| Crystal | System | Method | Remark | Result |
|---|---|---|---|---|
| CH3C(CH)NC(CH3)(O)O(a) → CH3C(CH)N(a) + CH3C(O)O(a) on the copper (111) surface | - | r2SCAN+rVV10//rev-vdW-DF2 | the same calculation in rev-vdW-DF2 missed its lab check | activation energy from the adsorbed reactant 0.32 eV |
| the reaction SiCl4* → SiCl3* + Cl* on Ni/Si-terminated NiSi(111) precovered with 2.6 Si per nm² | 1.16 nm² cell | r2SCAN+rVV10//rev-vdW-DF2 | the same calculation in rev-vdW-DF2 missed its lab check on clean surfaces' barriers | activation energy from the adsorbed reactant 0.76 eV; ETS relative to the gas-phase reactant 0.33 eV |
| the reaction CH3NC(CH3)O* → CH3C(O)NCH2* + H* on Ru(10-15) | - | optB88-vdW//rev-vdW-DF2 | the same calculation in rev-vdW-DF2 missed its lab check | activation energy from the adsorbed reactant 0.86 eV |
| surface reaction CNH2_ads → NH2_ads + C_ads at the Si-terminated (111) surface of CoSi2 | - | r2SCAN+rVV10//rev-vdW-DF2 | the same calculation in rev-vdW-DF2 missed its lab check | activation energy from the adsorbed reactant 1.69 eV |
| N(CH3)3* → CH3N(CH2)CH3* + H* on Rh(111) | - | RPBE//rev-vdW-DF2 | - | activation energy from the adsorbed reactant 0.84 eV; ETS relative to the gas-phase reactant 0.74 eV |
| BHOH* → BOH* + H* on W(110) | - | r2SCAN+rVV10//rev-vdW-DF2 | the same calculation in rev-vdW-DF2 missed its lab check | activation energy from the adsorbed reactant 0.14 eV |
| Ir(acac)3(ad) → Ir(CH3C(O)CC(CH3)O)(acac)2(ad) + H(ad) at the iridium (211) surface | acac: acetylacetonate | rev-vdW-DF2 | this method missed its lab check | activation energy from the adsorbed reactant 0.65 eV; ETS relative to the gas-phase reactant -2.57 eV |
| cyclo[CCH(O)CHCHCHCH]* → cyclo[CCH(O)CCHCHCH]* + H* on Mo(111) | - | optB88-vdW//rev-vdW-DF2 | the same calculation in rev-vdW-DF2 missed its lab check | activation energy from the adsorbed reactant 0.85 eV |
| reaction Ti(CH3CH(CH2)CH3)Cl3* → Ti(CH3C(CH2)CH3)Cl3* + H* on Al-terminated γ-TiAl(110) | - | RPBE//rev-vdW-DF2 | further bonds break past the saddle | activation energy from the adsorbed reactant 0.76 eV |
| Al(CH2CHCH2)Cl2* → Al(CH2CHCH2)Cl* + Cl* on Al/Co-terminated CoAl(110) | - | RPBE//rev-vdW-DF2 | - | activation energy from the adsorbed reactant 0.19 eV; ETS relative to the gas-phase reactant -1.30 eV |
| Al(CH3)Cl* → Al(CH3)* + Cl* on Al/Rh-terminated RhAl(110) | - | optB88-vdW//rev-vdW-DF2 | the same calculation in rev-vdW-DF2 missed its lab check | activation energy from the adsorbed reactant 0.11 eV |
| reaction IrCp(CO)* → Ir(Cp)* + CO* on Al/Ir-terminated IrAl(110) | - | optB88-vdW//rev-vdW-DF2 | the same calculation in rev-vdW-DF2 missed its lab check | activation energy from the adsorbed reactant 0.12 eV |
| dissociation of SiH3OCH(CH2N(CH3)2)(CH3)* into SiH2OCH(CH2N(CH3)2)(CH3)* and H* on Ni-terminated δ-Ni2Si(100) (cell axes b < a < c) | - | optB88-vdW//rev-vdW-DF2 | the same calculation in rev-vdW-DF2 missed its lab check; it probably has a faster way to split | activation energy from the adsorbed reactant 0.03 eV; ETS relative to the gas-phase reactant -3.01 eV |
| *CH3CHC → *CH2CHC + *H on t-MoSi2(112) (tetragonal phase, Si-terminated) | - | r2SCAN+rVV10//rev-vdW-DF2 | the same calculation in rev-vdW-DF2 missed its lab check; the surface itself rearranges | activation energy from the adsorbed reactant 0.67 eV |
| the reaction CH3C(CH3)N* → CH3C(CH2)N* + H* on Al-terminated Al3Ta(110) | - | RPBE//rev-vdW-DF2 | - | activation energy from the adsorbed reactant 1.47 eV |
| the reaction MoO2(NH3)Cl2* → MoO2(NH2)Cl2* + H* on Mo/N-terminated β-Mo2N(001) | - | r2SCAN+rVV10//rev-vdW-DF2 | the same calculation in rev-vdW-DF2 missed its lab check; only an estimate, as no saddle converged | activation energy from the adsorbed reactant 2.19 eV |
| the reaction CH3CHCH3* → CH3CCH3* + H* on Si/Ti-terminated C54-TiSi2(131) (axes a < b < c) | - | optB88-vdW//rev-vdW-DF2 | the same calculation in rev-vdW-DF2 missed its lab check | activation energy from the adsorbed reactant 0.78 eV |
| dissociation of CH3* into CH2* and H* on N-terminated ε-TaN(10-11) | - | r2SCAN+rVV10//rev-vdW-DF2 | the same calculation in rev-vdW-DF2 missed its lab check | activation energy from the adsorbed reactant 0.57 eV |
| reaction AlH(iPr-amd)* → AlH* + iPr-amd* on Co(0001) | iPr-amd: N,N'-diisopropylacetamidinate | RPBE//rev-vdW-DF2 | - | activation energy from the adsorbed reactant 0.41 eV |
| reaction tmm* → CH2C(CH)CH2* + H* on Si-terminated tetragonal WSi2(112) | tmm: trimethylenemethane | r2SCAN+rVV10//rev-vdW-DF2 | the same calculation in rev-vdW-DF2 missed its lab check | activation energy from the adsorbed reactant 1.28 eV |
| reaction Nb(Cp)* → Nb(cyclo[CCHCHCHCH])* + H* on Si-terminated NbSi2(10-12) | - | optB88-vdW//rev-vdW-DF2 | the same calculation in rev-vdW-DF2 missed its lab check; the barrier may be too low, as DFT didn't follow the whole path | activation energy from the adsorbed reactant 1.66 eV |
| TiH(NH2)* → Ti(NH2)* + H* on N/Ti-terminated TiN(100) | - | optB88-vdW//rev-vdW-DF2 | the same calculation in rev-vdW-DF2 missed its lab check | activation energy from the adsorbed reactant 1.70 eV |
| reaction star-C4* → CCC* + C* on Si-terminated PtSi(011) (axes b < a < c) | star-C4: three bare carbon atoms around a fourth | rev-vdW-DF2 | this method missed its lab check; the surface itself rearranges | activation energy from the adsorbed reactant 0.69 eV |
| surface reaction SiH3F* → SiH3* + F* on the Si-terminated IrSi(011) surface (axes b < a < c) | - | RPBE//rev-vdW-DF2 | it probably has a faster way to split; the reactant is unbound in this method, so this means little | activation energy from the adsorbed reactant 0.58 eV |